Simulation summary

- additional O atom in a-Zr₄₁Si₁₁N₄₈, averaged over structural models: r2SCAN meta-GGA (remark: not checked against measurements; leaves out a cell with no converged saddle; a learned potential made the glass) zero-point correction to the activation energy of permeation (from triplet O2 gas) 0.01 eV
- additional F atom in a-Ta₅₀C₂₅N₂₅, averaged over structural models: r2SCAN meta-GGA (remark: not checked against measurements; an unconverged hop may be higher; a learned potential made the glass) ΔE_ZPE for the activation energy of permeation from F₂(g) 0.03 eV